Formula & Symmetry & Theory & Total magnetic moment per atom [Bohr magnetons per atom] \\
\hline
orthorhombic Mg4Ce2PtCu & No. 38 & HSE & 0.28 \\
NiCo2TiO6 & R3 & PBEsol+U & 0.20 \\
tetragonal Hf4CrFe3 & No. 123 & WC & 0.17 \\
tetragonal Fe7Pt2Ni5 & No. 123 & PBEsol+SOC & 1.60 \\